DFT-r2SCAN gives orthorhombic SnSi$_{4}$C (Imm2) a density of states within about 0.2 eV of the Fermi level of 0.112 states/eV per atom.

PET-MAD-S 1.6 (machine-learned potential) predicts that SrPtGa2Si (I4mm) has a shear modulus (Hill average) of 35.68 GPa, a Young's modulus (Hill average) of 92.64 GPa, an elastic constant C11 of 110.9 GPa, an elastic constant C12 of 43.78 GPa, an elastic constant C13 of 66.02 GPa and an elastic constant C33 of 125.1 GPa.

DFT-r2SCAN predicts that tetragonal Ba$_{4}$Zr$_{3}$O$_{10}$ (I4/mmm) (at 4 GPa) has a lattice constant a of 4.169 Å, a lattice constant c of 29.97 Å, a density of 6.267 g/cm³, a mean distance to the nearest neighbour of 2.244 Å, a shortest distance from Zr to its first shell of neighbours of 2.084 Å and a longest distance from Zr to its first shell of neighbours of 2.111 Å.

AM05 gives VRuCoCd (P4mm) (remark: doubtful: it includes the strain energy of another functional's geometry) an energy of formation of 0.0 eV/atom.

DFT-HSE06 gives chalcopyrite zinc silicon diphosphide (-0.8% biaxial strain in the (001) plane) a volume of 19 Å³/atom.

r²SCAN+SOC predicts that L21 TiNi$_{2}$Ga has a density of states within about 0.2 eV of the Fermi level of 0.793 states/eV per atom.

DFT-r2SCAN gives tetragonal Pb$_{2}$HfNbSe$_{6}$ (P4/mmm) a density of 7.179 g/cm³, a mean distance to the nearest neighbour of 2.753 Å, a lattice constant a of 5.112 Å, a lattice constant c of 10.26 Å and a mean distance from the Pb site to its 12 nearest neighbours of 3.620 Å.

DFT-PBEsol predicts that hexagonal RbIrS$_{2}$ (P6$_{3}$/mmc) has an energy of formation of -0.8 eV/atom.

DFT-HSE06 predicts that tetragonal SrLa$_{2}$Se$_{2}$F$_{4}$ (I4/mmm) (on the lattice of SrLa2S2F4) has a theoretical smallest direct gap of 2.057 eV.

DFT-r2SCAN predicts that tetragonal PrSeCl (P4/nmm) (remark: without LO-TO splitting) has a top optical phonon of 268 cm-1.

DFT-PBEsol predicts that orthorhombic ferrous selenate (FeSeO$_{4}$) (Cmcm) (remark: not the ground state; doubtful; without LO-TO splitting) has a top optical phonon of 742 cm-1.

PET-OMat-S (machine-learned potential) gives tetragonal UAuAs$_{2}$ (P4/nmm) an energy of formation of -0.5 eV/atom.

DFT-r2SCAN gives orthorhombic LaZrNO$_{2}$ (I2$_{1}$2$_{1}$2$_{1}$) a lattice constant a of 5.882 Å, a lattice constant b of 5.892 Å, a lattice constant c of 8.179 Å, a density of 6.471 g/cm³, a mean distance to the nearest neighbour of 2.188 Å and a shortest distance from O to its first shell of neighbours of 2.146 Å.

DFT-r2SCAN gives Cr2Pd3Pt5 (Pm) (spins alternating (001) planes) a density of states within about 0.2 eV of the Fermi level of 1.129 states/eV per atom, a largest spin moment on one atom of 3.281 μB and an energy relative to the ferromagnetic start of -142.5 meV per Cr atom.

DFT-r2SCAN predicts that orthorhombic FePd$_{3}$Pt$_{5}$ (Imm2) (spins ferromagnetic) has a density of states within about 0.4 eV of the Fermi level of 0.853 states/eV per atom, a spin polarisation near the Fermi level of -11.53 % and a largest spin moment on one atom of 3.597 μB.

LDA (VWN) gives AuCu3-type YPt$_{3}$ a density of states within about 0.2 eV of the Fermi level of 0.761 states/eV per atom.